Computed values

We ran transition-state theory on rev-vdW-DF2//r²SCAN+rVV10 (no better than guessing on published processes) on the initial uptake of Hf(NO3)4 with no inhibitor on NH2/NH-terminated a-Si3N4 (4.3 and 4.3 nm⁻², respectively) versus OH-terminated a-SiO2 (4.1 nm⁻²) (precursor partial pressure 10 Pa) (remark: this method missed its lab check on sticking probabilities; first steps on ideal surfaces, not a film's selectivity; one patch of a glass that a learned potential made; the slab has a lower form; this approach missed its lab check on selectivity; uptake on Si3N4 may be too high) and found that its log10 of the uptake rate on Si3N4 over that on SiO2 (250 °C) is 2.3 and its log10 of the uptake rate on Si3N4 over that on SiO2 (350 °C) is 1.7.